r²SCAN+rVV10 predicts that Al adatom on free-standing monolayer 2H-WSe2 (remark: not checked against measurements) has a binding energy of the free neutral atom to the sheet (positive if bound) of 1.02 eV.
r²SCAN ΔSCF on r²SCAN+rVV10 geometries gives a Si atom (in Cl5Si2; bonded to 2 Cl and Si, and to Co of the surface) of reacted Si2Cl6 (split into Cl5Si2 (on Co) and Cl (on Co and Si)) on bare CoSi2(111), ending in a Si-Co-Si trilayer (coverage 0.91 per nm²) (remark: its lab check passed, but had no case like this; other products may be lower) a binding energy of the Si 2p3/2 photoemission line (zero at the Fermi level, calibrated using one measured line) of 100.67 eV, a Si 2p3/2 BE shift from the substrate signal of 1.28 eV, an initial-state contribution to the Si 2p3/2 core-level shift relative to the substrate peak of 0.77 eV and a Si 2p3/2 core-level shift from the substrate line (final-state part only) of 0.51 eV.
PBE0-D3(BJ)//ωB97X-D3(BJ) gives gaseous GeEt4 (name: tetraethylgermane) (remark: not checked against measurements) a first vertical ionization energy of 8.96 eV and an adiabatic IP of 8.16 eV.
ωB97M-V/SMD//B3LYP-D4 with no outer waters predicts that [VO2(C4H6O6)(H2O)3]⁺ dissolved in water (distorted octahedral, singlet, ligand bound by 1 carboxyl O, protonated at alcohol O ×2 and carboxyl O ×2; ligand, in any protonation state: L-tartrate) has an intrinsic atomic orbital (IAO) charge of the V atom of 1.39 e, an intrinsic atomic orbital charge on the L-tartrate ligand of 0.19 e, an IAO atomic charge averaged over the oxo O atoms of -0.54 e, an IAO group charge averaged over the water ligands of 0.17 e and a maximum hydrogen IAO charge of 0.450 e.
r²SCAN+rVV10 predicts that the etch step *AsH + HF(g) → F (on 2 Ga) + *AsH-H (HF splitting its H-F bond) on GaAs(100)-(2×2), ending in As dimers with one H each (surface unit cell of 1.28 nm²) has a r(As-H) at the TS, bond formed of 1.74 Å, a F-H separation at the saddle point (bond broken in the reaction) of 1.15 Å and a lower bound on the imaginary frequency of the first-order saddle point of 291 cm⁻¹.
DFT (PBEsol) predicts that the tetragonal P42/nmc phase of ZrO2 with 4.69% of the O sublattice left vacant without charge compensation (no external stress, supercell composition Zr32O61) (remark: not checked against measurements) has a mean high-frequency relative permittivity of 6.57.
B2GP-PLYP-D3(BJ)//ωB97X-D3(BJ) predicts that the gas-phase electron-impact dissociative ionization MoHF3 + e⁻ → F⁺ + MoHF2 + 2e⁻ (remark: not checked against measurements) has a reaction threshold energy from thermochemistry at 0 K of 22.57 eV.
CCSD(T)//PBE0-D3(BJ) predicts that the gas-phase reaction AlHMe2 + NH3 → AlHMe(NH2) + CH4 (remark: not checked against measurements; the barrier from the reactants' complex may be much higher) has a ΔH‡ (298 K), one step, relative to separated reactants of 19.2 kJ/mol.
r²SCAN+rVV10 gives the reaction SiH3* + H* → SiH4(g) (recombinative desorption) at an adatom and the nearest rest atom (N-SiH3 and Ga-H) on otherwise H-covered GaN(0001)-2×2 with N adatoms (1.05 nm² cell) a transition-state interatomic distance of the Si–H bond made in the reaction of 1.54 Å, a TS bond length of the N–Si bond that is cleaved of 2.71 Å, a TS bond length of the Ga–H bond that is cleaved of 2.12 Å and a minimum possible magnitude of the imaginary frequency at the saddle point of 74 cm⁻¹.
r²SCAN+rVV10//rev-vdW-DF2 gives Co(CH2CHCH2)(CO) adsorbed on Al/Co-terminated CoAl(110) (remark: the same calculation in rev-vdW-DF2 missed its lab check; the slab's lower magnetic state isn't used) a formation energy relative to Co(s), CH4(g), H2O(g) and H2(g) of 4.17 eV.
r²SCAN+rVV10 gives wurtzite GaN with Sc on 58.3% of the cation sites (stress-free, one quasi-random Sc28Ga20N48 cell) a volume per cation site of 25.35 Å^3, a unit-cell c/a ratio of 1.410 and a mean wurtzite u value of 0.4246.
r²SCAN+rVV10//rev-vdW-DF2 gives Mo(OH)N adsorbed on Mo/N-terminated β-Mo2N(001) (remark: the same calculation in rev-vdW-DF2 missed its lab check) a formation energy relative to Mo(s), NH3(g), H2O(g) and H2(g) of -0.61 eV.
DFT (PBEsol) gives a superlattice of alternating rutile TiO2 and SiO2 layers in the (001) orientation (7 cation layers alternating with 1, no applied stress, C2/m space group) (remark: not checked against measurements) a lowest Γ-point optical phonon frequency (24-atom cell, no LO-TO splitting) of 76 cm⁻¹ and an ω_max(Γ) (optical modes, 24-atom cell, no LO-TO splitting) of 810 cm⁻¹.
HSE06 on r²SCAN geometries predicts that 4H-SiC (P63mc) with Ga on 2.08% of the C sites (1.0×10²¹ cm⁻³) (periodic array of neutral dopants, site beside 4 Si (hexagonal), at the undoped r2SCAN lattice, site symmetry 3m, no spin-orbit coupling) (remark: not checked against measurements; another form is close in energy, and other methods may prefer it; the valence band edge is ill-defined) has a computed center of gravity of the majority-spin in-gap impurity band relative to the valence-band maximum of 0.69 eV, a computed lower edge of the spin-up (majority) impurity band in the bandgap relative to EV of 0.61 eV, a computed majority-spin in-gap impurity band maximum above the valence band edge of 0.80 eV, an occupancy of the majority-spin in-gap impurity band of 100 %, a proportion of the impurity-induced majority-spin gap states residing on gallium of 29 % and a projection of the spin-up (majority) in-gap impurity band onto the atoms adjacent to Ga of 24 %.
HSE06 hybrid DFT gives interstitial O in a stack of a-SiO2 between Mo(110) electrodes, O-enriched by 1.8 per nm² (interface 1, 3.3 Å on the electrode side, density per area 8.9×10¹³ cm⁻²) (remark: one site in one model) a charge state of the O atom by Bader charge partitioning of -1.32 e.
r2SCAN meta-GGA predicts that O_i in a-In-Ga-Zn-O (In:Ga:Zn = 3:1:2) (site hosting a peroxide anion at net defect charge 0, cation–O distances 1.86 Å (Ga) and 2.27 Å (In) for one atom, 2.02 Å (Zn) and 2.32 Å (In) for the other) (remark: a learned potential made the glass; not checked against measurements, and a related check on crystals missed; a single hole may be bound too weakly; one site in one model) has a (0/-1) acceptor level below the conduction band of 0.14 eV, a (-1/-2) double acceptor level below the conduction band of 0.65 eV, a (0/-1) acceptor level above the valence band of 1.08 eV and a (-1/-2) double acceptor level above the valence band of 0.57 eV.